Computed values

At the r2SCAN+U+rVV10 level, TlPbMn2Cl8 in P-3 shows a nearest-neighbour bond length d(Mn–Cl) of 2.28 Å, a nearest-neighbour bond length d(Pb–Cl) of 2.73 Å and a nearest-neighbour bond length d(Tl–Cl) of 3.65 Å.

According to r2SCAN, inverse spinel CuGa2O4 in P4122 has a bandgap pressure coefficient α_P of -11.4 meV/GPa, a theoretical band-gap deformation potential dE_g/d ln V of 2.18 eV, a theoretical direct band gap deformation potential ∂E_g,dir/∂ln V of 2.02 eV, a log-log slope of magnetic moment versus volume of 0.09 and a K of 192 GPa.

According to r2SCAN, HgCrSeO6 in C2 has a magnetization M of 0.0 μB/atom.

At the r2SCAN level, Sc7Ag2Te2 in Imm2 shows a principal EFG component V_zz at the Ag site of 7.18 ×10²¹ V/m² and a η_Q(Ag) of 0.68.